Simulation summary

When tetragonal Ga2AsP (001) [zincblende (100)]/cubic copper(I) chloride (100), coincidence cell 2 is calculated with r2SCAN+rVV10 (remark: not checked against measurements), the valence offset (film less substrate) is -0.68 eV and the conduction offset (film less substrate) is -0.18 eV.